Calculated properties

Si(100)-(2×1) slab fully H-capped at the dimers, one H per dimer atom, etch step (*Si)2(*SiH)SiH + CF2(g) → (*Si)(*SiH)SiH-CF2-*Si (CF2 inserting into the Si-Si back bond), 1.18 nm^2 surface supercell; ωB97M-V//r2SCAN+rVV10 with a CCSD(T) cluster correction (remark: not checked against measurements); adsorption energy E_ads prior to reaction, with negative values for exothermic adsorption -0.20 eV; ΔE_rxn (separated reactants → product) -1.57 eV